{"formula": "Y5Sc5Si6", "sg": "Amm2", "xc": "r2SCAN", "4d-projected local density of states at the Fermi level per eV per yttrium atom": 0.66, "3d-projected local density of states at the Fermi level per eV per scandium atom": 0.95, "3p-projected local density of states at the Fermi level per eV per silicon atom": 0.084}
{"formula": "Mg2Co2Ga", "sg": "P4/mbm", "xc": "r2SCAN", "free-carrier plasma frequency [eV]": 0.54, "rms electron group velocity at EF [×10⁵ m/s]": 1.99, "ρ0 × λ [×10⁻¹⁶ Ω m²]": 423, "smallest principal plasma frequency [eV]": 0.54, "max. plasma freq. [eV]": 0.55, "product of resistivity and electron mean free path along the most favourable axis [×10⁻¹⁶ Ω m²]": 359}
{"formula": "SrMg2V2O8", "sg": "I41cd", "xc": "r2SCAN", "hole eff. mass (ab plane) [mₑ]": 15, "hole eff. mass (c direction) [mₑ]": 5.8}
{"formula": "Zr3MnRu2", "sg": "P4/mmm", "xc": "r2SCAN", "average spin moment ms per Mn site including the moments it induces [μ_B]": 1.73}